Simulation summary

Q: What does r2SCAN on HSE06 geometries give for Ga on In's site next to Mo on In's site in bixbyite In2O3 (space group Ia-3) (charge +2, spin 1/2, on the In site with 6 O at a mean 2.19 Å and the In site with 6 O at a mean 2.19 Å, about C1 symmetry, nucleus: In with 6 O at 2.12 to 2.29 Å, 3.38 Å from the atom with the most spin) (remark: the isotropic part lacks core polarization)?
A: The isotropic ¹¹⁵In hyperfine coupling a is 257 MHz and the axial ¹¹⁵In hyperfine coupling b (A∥ = a + 2b) is 4.77 MHz.